First-principles data

Within DFT (PBEsol), the (10-10) surface of KSrSb (P63/mmc) (10.0 Å film) is found to have a surface energy γ of 0.88 J/m^2.

Within PET-OMat-S (machine-learned potential), NaAsS$_2$(001) surface (C2/c, no. 15) (8.2 Å thick layer) is found to have a surface energy γ of 0.11 J/m^2.

InAuZr(11$\bar{2}$0) surface (P6$_3$/mmc, no. 194) (4.8 Å thick layer) was studied in BLYP (remark: doubtful: it includes the strain energy of another functional's geometry), where its surface energy γ equals 0.81 J/m^2.

Within DFT-LDA, ordered Mg$_{0.25}$Cd$_{0.75}$S$_{0.25}$Te$_{0.75}$(11$\bar{2}$0) surface (P3m1, no. 156) (8.9 Å thick layer) (remark: doubtful: it includes the strain energy of another functional's geometry) is found to have a surface energy γ of 0.38 J/m^2.

The (11-20) surface of CoNiCu3 (R3m) (5.0 Å film) was studied in hybrid DFT (HSE06) (remark: doubtful: it includes the strain energy of another functional's geometry), where its surface energy γ equals 1.60 J/m^2.

Within MACE-MPA-0 (machine-learned potential), InNiY$_2$(110) surface (P4/mmm, no. 123) (4.8 Å thick layer) is found to have a surface energy γ of 0.80 J/m^2.

The (001) surface of RaAg2SiSe4 (I222) (4.2 Å film) was studied in DFT (r2SCAN), where its surface energy γ equals 0.35 J/m^2.

ordered Ba$_{0.2}$Ca$_{0.8}$Te(110) surface (C2/m, no. 12) (8.6 Å thick layer) was studied in PET-OMat-S (machine-learned potential), where its surface energy γ equals 0.58 J/m^2.

Within r2SCAN+rVV10, the (110) surface of MnGa2O4 (C2/m) (14.3 Å film) (remark: not the ground state) is found to have a surface energy γ of 1.33 J/m^2.

ordered Mg$_{0.5}$Zn$_{0.5}$Sc(110) surface (P4mm, no. 99) (8.9 Å thick layer) was studied in AM05 (remark: doubtful: it includes the strain energy of another functional's geometry), where its surface energy γ equals 1.26 J/m^2.

Rh$_8$Ru(100) surface (I4/mmm, no. 139) (4.0 Å thick layer) was studied in hybrid DFT (HSE06) (remark: doubtful: it includes the strain energy of another functional's geometry), where its surface energy γ equals 2.41 J/m^2.

Within r2SCAN+rVV10, IrScBaO$_6$(11$\bar{2}$0) surface (P312, no. 149) (10.6 Å thick layer) is found to have a surface energy γ of 0.77 J/m^2.

Within DFT (r2SCAN), PtLaGe$_3$(100) surface (P2/m, no. 10) (12.7 Å thick layer) is found to have a surface energy γ of 1.06 J/m^2.

Pt$_2$YMg$_4$(001) surface (P4$_2$/mnm, no. 136) (4.4 Å thick layer) was studied in PET-OMAD-S (machine-learned potential), where its surface energy γ equals 1.00 J/m^2.

NiTaTi$_2$(110) surface (P4/mmm, no. 123) (4.2 Å thick layer) was studied in DFT (PBEsol), where its surface energy γ equals 2.18 J/m^2.

Within DFT (r2SCAN), ZnRhScMg(110) surface (F$\bar{4}$3m, no. 216) (11.3 Å thick layer) is found to have a surface energy γ of 1.31 J/m^2.